Simulation summary

## trigonal ThGaKBr6 (P-31c)
r2SCAN+rVV10 results
electric field gradient Vzz at Br: -7.36 ×10²¹ V/m²
η of the EFG at Br: 0.44
absolute value of eQV_zz/h at the bromine nucleus: 54.9 MHz
highest Br NQR frequency: 28.3 MHz

## Ge3N4 (I-43d)
DFT-r2SCAN results
electric field gradient Vzz at Ge: 0.23 ×10²¹ V/m²
η of the EFG at Ge: 0.00
absolute value of eQV_zz/h at the germanium nucleus: 1.09 MHz
highest Ge NQR frequency: 0.182 MHz
electric field gradient Vzz at N: -8.69 ×10²¹ V/m²
η of the EFG at N: 0.00

## AgBeF3 (C2/c)
DFT-r2SCAN results
electric field gradient Vzz at Be: -0.30 ×10²¹ V/m²
η of the EFG at Be: 0.83
absolute value of eQV_zz/h at the beryllium nucleus: 0.385 MHz
highest Be NQR frequency: 0.214 MHz

## orthorhombic Ga2Ca3Sb4 (Pnnm)
r2SCAN+rVV10 results
electric field gradient Vzz at Ga: -2.13 ×10²¹ V/m²
η of the EFG at Ga: 0.88
absolute value of eQV_zz/h at the gallium nucleus: 8.79 MHz
highest Ga NQR frequency: 4.93 MHz

## monoclinic Zn2Mg3As4 (C2/m)
DFT-r2SCAN results
electric field gradient Vzz at Zn: -2.58 ×10²¹ V/m²
η of the EFG at Zn: 0.50
absolute value of eQV_zz/h at the zinc nucleus: 7.62 MHz
highest Zn NQR frequency: 2.19 MHz

## trigonal Mn2AgRb3Br8 (P-3m1)
r2SCAN+U+rVV10 results
electric field gradient Vzz at Ag: -1.66 ×10²¹ V/m²
η of the EFG at Ag: 0.00
electric field gradient Vzz at Mn: -3.49 ×10²¹ V/m²
η of the EFG at Mn: 0.00
absolute value of eQV_zz/h at the manganese nucleus: 27.9 MHz
highest Mn NQR frequency: 8.36 MHz

## orthorhombic AlScBa2Te5 (Cmc21)
r2SCAN+rVV10 results
electric field gradient Vzz at Sc: 0.93 ×10²¹ V/m²
η of the EFG at Sc: 0.94
absolute value of eQV_zz/h at the scandium nucleus: 4.93 MHz
highest Sc NQR frequency: 0.956 MHz
electric field gradient Vzz at Al: -1.22 ×10²¹ V/m²
η of the EFG at Al: 0.56

## Ti8O2N3 (C2/m)
DFT-r2SCAN results
electric field gradient Vzz at O: 0.63 ×10²¹ V/m²
η of the EFG at O: 0.45
absolute value of eQV_zz/h at the oxygen nucleus: 0.392 MHz
highest O NQR frequency: 0.113 MHz

## orthorhombic GaInMnO4 (Imma)
r2SCAN+U results
electric field gradient Vzz at Mn: 2.78 ×10²¹ V/m²
η of the EFG at Mn: 0.45
absolute value of eQV_zz/h at the manganese nucleus: 22.2 MHz
highest Mn NQR frequency: 6.42 MHz
electric field gradient Vzz at In: -3.94 ×10²¹ V/m²
η of the EFG at In: 0.60

## monoclinic Mn2NiNa2O6 (C2/m)
r2SCAN+U results
electric field gradient Vzz at Na: -1.31 ×10²¹ V/m²
η of the EFG at Na: 0.30
absolute value of eQV_zz/h at the sodium nucleus: 3.29 MHz
highest Na NQR frequency: 1.67 MHz
electric field gradient Vzz at Ni: -2.29 ×10²¹ V/m²
η of the EFG at Ni: 0.30

## monoclinic In3MgSr2 (Cm)
DFT-r2SCAN results
electric field gradient Vzz at Mg: 0.91 ×10²¹ V/m²
η of the EFG at Mg: 0.18
absolute value of eQV_zz/h at the magnesium nucleus: 4.36 MHz
highest Mg NQR frequency: 1.30 MHz

## Ho4RuBr5 (P42/nnm)
r2SCAN+rVV10 results
electric field gradient Vzz at Ru: -0.83 ×10²¹ V/m²
η of the EFG at Ru: 0.34
absolute value of eQV_zz/h at the ruthenium nucleus: 9.24 MHz
highest Ru NQR frequency: 2.71 MHz

## monoclinic ZnIrLa2 (P21/m)
DFT-r2SCAN results
electric field gradient Vzz at Zn: 6.14 ×10²¹ V/m²
η of the EFG at Zn: 0.02
absolute value of eQV_zz/h at the zinc nucleus: 18.1 MHz
highest Zn NQR frequency: 5.43 MHz

## monoclinic SrAg2Cs2Br6 (C2/m)
r2SCAN+rVV10 results
electric field gradient Vzz at Sr: 3.14 ×10²¹ V/m²
η of the EFG at Sr: 0.74
absolute value of eQV_zz/h at the strontium nucleus: 23.2 MHz
highest Sr NQR frequency: 3.69 MHz

## Ba6Si2I3Br (C2/m)
r2SCAN+rVV10 results
electric field gradient Vzz at Si: 0.73 ×10²¹ V/m²
η of the EFG at Si: 0.09
electric field gradient Vzz at Br: -3.61 ×10²¹ V/m²
η of the EFG at Br: 0.19
absolute value of eQV_zz/h at the bromine nucleus: 26.9 MHz
highest Br NQR frequency: 13.6 MHz

## tetragonal ordered Mg0.5Zn0.5In (P4/mmm)
DFT-r2SCAN results
electric field gradient Vzz at Mg: -0.07 ×10²¹ V/m²
η of the EFG at Mg: 0.00
absolute value of eQV_zz/h at the magnesium nucleus: 0.350 MHz
highest Mg NQR frequency: 0.105 MHz
electric field gradient Vzz at Zn: 0.47 ×10²¹ V/m²
η of the EFG at Zn: 0.00